First-principles data

At the HSE06 hybrid DFT level, Sc substituting for Yb in Yb3PbO (space group Pm-3m) (8.33% Sc) shows a density of states within about 0.4 eV of the Fermi level of 0.190 states/eV per atom. According to MS2, purple plague (AuAl₂) has a density of states within about 0.4 eV of the Fermi level of 0.296 states/eV per atom. According to GGA-PBEsol, Mg₃Au₂Zn (space group P4/mmm) (remark: doubtful) has a density of states within about 0.4 eV of the Fermi level of 0.266 states/eV per atom. According to PBEsol+SOC, VMo2O8 (space group P-3m1) has a density of states within about 0.4 eV of the Fermi level of 0.280 states/eV per atom, a largest spin moment on one atom of 0.807 μB and a largest orbital moment on one atom, in size of 0.034 μB. At the GGA-PBEsol level, LaPd₄Zn₇Ga (space group Cm) (close dopant pair) shows a density of states within about 0.4 eV of the Fermi level of 0.455 states/eV per atom and an interaction energy of the pair (negative for attraction) of -0.064 eV. According to SOGGA, Cu incorporated on the Pd sublattice (Cu_Pd) (next to 6 Ag and 6 Pd) in PtPd₂Ag₃ (space group P3̄m1) (with 25% copper) (remark: doubtful) has a density of states within about 0.4 eV of the Fermi level of 0.498 states/eV per atom. At the GGA-PBEsol level, a neutral La vacancy defect (Vac_La) in LaPdAuSn₂ (space group P1̄) (30-site supercell) shows a density of states within about 0.4 eV of the Fermi level of 0.467 states/eV per atom. According to HSE06 hybrid DFT, La incorporated on the Sr sublattice (La_Sr) (14-fold site) in Sr₅Al₆ (space group P6̄m2) (1 out of 20) has a density of states within about 0.4 eV of the Fermi level of 0.478 states/eV per atom. At the r2SCAN meta-GGA level, As incorporated on the Cr sublattice (As_Cr) in TiCr₂ (space group Fd3̄m) (1 out of 16) (remark: doubtful: the average over energy may be far from the value at the Fermi level itself, and can even change the other way) shows a density of states within about 0.4 eV of the Fermi level of 0.711 states/eV per atom. At the HSE12s level, In₂AlSb₃ (space group P1) shows a density of states within about 0.4 eV of the Fermi level of 0.340 states/eV per atom. According to GGA-PBEsol, a neutral Pt vacancy defect (Vac_Pt) (site 3 of 3) in La₂Pt₄AlGe₃ (space group P4̄m2) (30-site supercell) has a density of states within about 0.4 eV of the Fermi level of 0.584 states/eV per atom. According to rVV10, Cl incorporated on the Se sublattice (Cl_Se) (site 4 of 5) in Zr₂Pt₃Se₁₀ (space group P3̄m1) (1 out of 30) has a density of states within about 0.4 eV of the Fermi level of 0.245 states/eV per atom. According to r2SCAN meta-GGA, a neutral Pt vacancy defect (Vac_Pt) (next to 1 Ni, 8 Pt and 3 Zn) in Pt₆NiZn₂ (space group Fmmm) (27-site supercell) has a density of states within about 0.4 eV of the Fermi level of 0.836 states/eV per atom. According to DFT-LDA, Am (space group I4/mmm) has a density of states within about 0.4 eV of the Fermi level of 2.206 states/eV per atom and a largest spin moment on one atom of 5.998 μB. According to r2SCAN meta-GGA, La₂Cu₂Al₅Ga (space group Amm2) has a density of states within about 0.4 eV of the Fermi level of 0.278 states/eV per atom, a shear modulus (Hill average) of 59.53 GPa, a Young's modulus (Hill average) of 145.4 GPa, an energy of mixing from LaCuGa3 and LaCuAl3 in the I4mm structure of -23.08 meV/atom, a Poisson's ratio (Hill average) of 0.221 and a longitudinal speed of sound in a polycrystal of 5.654 km/s. At the MGGAC level, Pb incorporated on the Bi sublattice (Pb_Bi) in NiBi₂ (space group Pa3̄) (1 out of 16) shows a density of states within about 0.4 eV of the Fermi level of 0.487 states/eV per atom. At the r2SCAN meta-GGA level, a neutral Ga vacancy defect (Vac_Ga) (next to 1 Fe, 9 Ga and 1 Mn) in MnFeGa₁₂ (space group Amm2) (28-site supercell) (remark: doubtful: a label or description may not fit the structure that was computed) shows a density of states within about 0.4 eV of the Fermi level of 0.337 states/eV per atom. According to r²SCAN+rVV10, Fe incorporated on the Ni sublattice (Fe_Ni) (site 3 of 4) in Sc₂Ni₉Ga (space group P4/mmm) (1 out of 36) has a density of states within about 0.4 eV of the Fermi level of 0.597 states/eV per atom, a spin polarisation near the Fermi level of -54.55 %, a net spin moment of the cell of 10.68 μB and a largest spin moment on one atom of 3.024 μB. At the optB88-vdW level, Au₄In₃Sn₂Sb (space group P3m1) shows a density of states within about 0.4 eV of the Fermi level of 0.384 states/eV per atom. At the HSE12 level, Mn incorporated on the Co sublattice (Mn_Co) (site 5 of 7) in Co₇Ni₂Cu (space group P3m1) (with 14.3% manganese) (remark: doubtful: the cell isn't fully relaxed) shows a density of states within about 0.4 eV of the Fermi level of 0.285 states/eV per atom, a spin polarisation near the Fermi level of -22.86 %, a net spin moment of the cell of 17.31 μB and a largest spin moment on one atom of 3.978 μB. According to HSE12s, Te substituting for P in Y4AsPSe2 (space group P2/m) (1 in 4) has a density of states within about 0.4 eV of the Fermi level of 0.292 states/eV per atom. According to GGA-PBEsol, Zn incorporated on the Cu sublattice (Zn_Cu) in CuHgF₅ (space group C2/m) (1 out of 4) (remark: doubtful: the moment doesn't fit the electron count, so bands are partly filled on this k-mesh) has a density of states within about 0.4 eV of the Fermi level of 0.214 states/eV per atom, a spin polarisation near the Fermi level of 5.55 %, a net spin moment of the cell of 1.664 μB and a largest spin moment on one atom of 0.804 μB. According to r²SCAN+rVV10, neutral interstitial H (Hᵢ) in TiMo₈ (space group I4/mmm) (27-site supercell) has a density of states within about 0.4 eV of the Fermi level of 0.518 states/eV per atom. According to GGA-PBEsol, a neutral Hf vacancy defect (Vac_Hf) in HfTi₄C₅ (space group I4/m) (40-site supercell) has a density of states within about 0.4 eV of the Fermi level of 0.233 states/eV per atom. According to MS0, TaW₂N₃ (space group P3m1) has a density of states within about 0.4 eV of the Fermi level of 0.596 states/eV per atom. According to GGA-PBEsol, As incorporated on the Al sublattice (As_Al) in B2 CoAl (space group Pm3̄m) (with 25% arsenic) has a density of states within about 0.4 eV of the Fermi level of 0.495 states/eV per atom, a spin polarisation near the Fermi level of 7.36 %, a net spin moment of the cell of 2.294 μB and a largest spin moment on one atom of 0.602 μB. According to SCAN, Ba₂Mg₃Al (space group R3̄m) has a density of states within about 0.4 eV of the Fermi level of 0.772 states/eV per atom. According to HSE06 hybrid DFT, Ni substituting for Au in AuSb2S2 (space group P-1) (1 in 6) has a density of states within about 0.4 eV of the Fermi level of 0.181 states/eV per atom. According to HSE06 hybrid DFT, a neutral vanadium vacancy defect (Va_V) in VTa₂NbC₄ (space group R3m) (32-site supercell) has a density of states within about 0.4 eV of the Fermi level of 0.274 states/eV per atom. According to GGA-PBEsol, Mn substituting for Zr (next to 4 Mo and 9 Zr) in Zr5Mo (space group P4/mmm) (1 in 20) has a density of states within about 0.4 eV of the Fermi level of 1.385 states/eV per atom, a spin polarisation near the Fermi level of 0.15 %, a net spin moment of the cell of 0.370 μB and a largest spin moment on one atom of 0.705 μB. At the OFR2 level, CaYIr₄ (space group F4̄3m) shows a density of states within about 0.4 eV of the Fermi level of 0.795 states/eV per atom. According to MS0, K incorporated on the Ra sublattice (K_Ra) in RaAs₃ (space group C2/m) (1 out of 8) has a density of states within about 0.4 eV of the Fermi level of 0.123 states/eV per atom.